Task: estimate the LAK on r²SCAN geometries result for an O atom (neighbours Ga at 1.85 Å (which has 4 O), Ga at 1.90 Å (5 O), In at 2.09 Å (3 O); 3.79 Å from the defect) at an O vacancy holding one H (charge -1; as H on metal; the missing O was bonded to 2 In and 2 Zn; nearest metals In at 1.5 Å, In at 2.1 Å, Zn at 2.5 Å, Zn at 2.6 Å and Ga at 3.9 Å) in InGaZnO<sub>4</sub> (amorphous, low density, 5.24 g/cm³) (remark: such values missed their lab check; a learned potential made the glass; metals trap two of the electrons, and in HSE06 such forms are almost never as stable as charge +1).
Answer: ¹⁷O QCC (C_Q) 3.75 MHz and quadrupole asymmetry parameter η 0.32